Computed values

r²SCAN+rVV10 on rev-vdW-DF2 geometries gives an ordered monolayer of the thiol C12H26S (R-SH → RS* + ½ H2, R = dodecyl) on unmodified ruthenium (10-10) (remark: this kind of calculation missed its lab check) a most favorable packing density by energy per molecule (3.49 or 4.36) of 4.36 molecules/nm².